Simulation summary

Hf$_{0.5}$Zr$_{0.5}$O$_{2}$ in the tetragonal P42/nmc structure with Be replacing 3.12% of the cations, charge-balanced by vacancies on 1.56% of the O sites, stress-free, one quasi-random Zr16Hf15BeO63 cell by r2SCAN+rVV10 → volume per cation site 33.30 Å³
wurtzite GaN doped with 16.7% In on the cation sites, (0001) film at -1% biaxial strain, one quasi-random Ga40In8N48 cell by r2SCAN+rVV10 → volume per cation site 23.51 Å³, c/a ratio 1.651, mean internal parameter u 0.3745, mean in-plane stress (positive if tensile) -4.3 GPa
wurtzite Al$_{0.67}$Sc$_{0.33}$N doped with 8.33% Ga on the cation sites, (0001) film at +1% biaxial strain, one quasi-random Al28Sc16Ga4N48 cell by r2SCAN+rVV10 → volume per cation site 23.35 Å³, c/a ratio 1.502, mean internal parameter u 0.3999, mean in-plane stress (positive if tensile) 2.8 GPa
P21/c HfO$_{2}$ with 12.5% of the cations replaced by Ce, clamped to the polar phase's (111) plane at +2% biaxial strain, in its own lowest orientation, one quasi-random Hf28Ce4O64 cell by r2SCAN+rVV10 → volume per cation site 34.21 Å³, mean in-plane stress (positive if tensile) -1.7 GPa
B1-phase AlN with Ga occupying 83.3% of cation sites, stress-free, one quasi-random Ga40Al8N48 cell by r2SCAN+rVV10 → volume per cation site 18.30 Å³
La-substituted wurtzite ZnO (cation-site fraction 12.5%) with compensating cation vacancies (cation-site fraction 6.25%), stress-free, one quasi-random Zn39La6O48 cell by r2SCAN+rVV10 → volume per cation site 24.60 Å³, c/a ratio 1.601, mean internal parameter u 0.3790
layered hexagonal Al$_{0.75}$Sc$_{0.25}$N alloyed with Y (8.33% of the cation sublattice), flat layers imposed, clamped to the wurtzite phase's (0001) plane at 0% biaxial strain, one quasi-random Al32Sc12Y4N48 cell by r2SCAN+rVV10 → volume per cation site 21.32 Å³, c/a ratio 1.391, mean in-plane stress (positive if tensile) -24.3 GPa
polar orthorhombic (Pca21) ZrO$_{2}$ with Y on 3.12% of the cation sites and Nb on 3.12% of the cation sites, stress-free, one quasi-random Zr30YNbO64 cell by r2SCAN+rVV10 → volume per cation site 33.98 Å³, mean polar displacement of the anions from their fluorite sites 0.287 Å
tetragonal (P42/nmc) ZrO2 with uncompensated vacancies on 1.56% of the O sites, clamped to the polar phase's (001) plane at 0% biaxial strain, in its own lowest orientation, Zr32O63 cell by r2SCAN+rVV10 → volume per cation site 33.84 Å³, mean in-plane stress (positive if tensile) 1.5 GPa
(Gd, Ti)-codoped ZrO$_{2}$ in the antipolar Pbca structure (6.25% and 3.12% cation substitution, respectively, with compensating vacancies at 1.56% of O sites), stress-free, one quasi-random Zr29Gd2TiO63 cell by r2SCAN+rVV10 → volume per cation site 33.96 Å³
wurtzite GaN doped with 8.33% La on the cation sites, (0001) film at +2% biaxial strain, one quasi-random Ga44La4N48 cell by r2SCAN+rVV10 → volume per cation site 24.65 Å³, c/a ratio 1.565, mean internal parameter u 0.3842, mean in-plane stress (positive if tensile) 6.9 GPa
rock salt AlN with Ca on 33.3% of the cation sites and Ta on 16.7% of the cation sites, stress-free, one quasi-random Al24Ca16Ta8N48 cell by r2SCAN+rVV10 → volume per cation site 22.52 Å³
wurtzite GaN with Y on 33.3% of the cation sites, (0001) film at 0% biaxial strain, one quasi-random Ga32Y16N48 cell, uniform polarization reversal through the layered hexagonal structure by r2SCAN+rVV10 → volume per cation site (at the transition state) 25.90 Å³, c/a ratio (at the transition state) 1.525, theoretical band gap (at the transition state) 1.85 eV
N-substituted m-phase ZrO$_{2}$ (P21/c) with an anion-site N fraction of 3.12% and a compensating O-vacancy fraction of 1.56%, clamped to the polar phase's (111) plane at -2% biaxial strain, in its own lowest orientation, Zr32O61N2 cell by r2SCAN+rVV10 (remark: the monoclinic phase is strongly distorted) → volume per cation site 34.78 Å³, mean in-plane stress (positive if tensile) -2.5 GPa
wurtzite Al0.67Sc0.33N with Y on 2.08% of the cation sites, stress-free, one quasi-random Al31Sc16YN48 cell by r2SCAN+rVV10 → volume per cation site 23.26 Å³, c/a ratio 1.526, mean internal parameter u 0.3962
ferroelectric orthorhombic (Pca2_1) Hf$_{0.5}$Zr$_{0.5}$O$_{2}$ with 3.12% uncompensated oxygen vacancies (per O site), stress-free, one quasi-random Hf16Zr16O62 cell, uniform polarization reversal through the tetragonal structure by r2SCAN+rVV10 → volume per cation site (at the transition state) 33.47 Å³, theoretical band gap (at the transition state) 1.36 eV
zinc blende GaN with Ca on 25% of the cation sites and Ta on 12.5% of the cation sites, stress-free, one quasi-random Ga30Ca12Ta6N48 cell by r2SCAN+rVV10 → volume per cation site 26.16 Å³
layered hexagonal GaN alloyed with Y (25% of the cation sublattice), flat layers imposed, stress-free, one quasi-random Ga36Y12N48 cell by r2SCAN+rVV10 → volume per cation site 24.96 Å³, c/a ratio 1.370
HfO$_{2}$ in the polar orthorhombic Pca2_1 structure with V replacing 12.5% of the cations and 3.12% of the cation sites left empty for charge compensation, stress-free, one quasi-random Hf27V4O64 cell by r2SCAN+rVV10 → volume per cation site 33.09 Å³, mean polar displacement of the anions from their fluorite sites 0.211 Å
polar orthorhombic (Pca21) ZrO2 with Mg on 3.12% of the cation sites and compensating vacancies on 1.56% of the O sites, (111) film at -3% biaxial strain, one quasi-random Zr31MgO63 cell, uniform polarization reversal with oxygen crossing the cation planes, through Pbcm by r2SCAN+rVV10 → volume per cation site (at the transition state) 32.26 Å³, theoretical band gap (at the transition state) 3.85 eV
ZB Ga$_{0.75}$Sc$_{0.25}$N containing 16.7% boron (cation basis), stress-free, one quasi-random Ga28Sc12B8N48 cell by r2SCAN+rVV10 → volume per cation site 22.32 Å³
cubic (B1) AlN with 18.8% Ca on the cation sublattice and 6.25% compensating vacancies on the N sublattice, stress-free, one quasi-random Al39Ca9N45 cell by r2SCAN+rVV10 → volume per cation site 19.44 Å³
(Lu, Nb):ZrO$_{2}$, antipolar orthorhombic Pbca, Lu/(all cations) = 12.5%, Nb/(all cations) = 12.5%, stress-free, one quasi-random Zr24Lu4Nb4O64 cell by r2SCAN+rVV10 → volume per cation site 33.58 Å³
Pca2₁ Hf$_{0.5}$Zr$_{0.5}$O$_{2}$ with 6.25% Te on the cation sites, stress-free, one quasi-random Hf15Zr15Te2O64 cell, lowest unconstrained path found for polarization reversal in 32 formula units by r2SCAN+rVV10 → volume per cation site (at the transition state) 33.66 Å³, theoretical band gap (at the transition state) 3.64 eV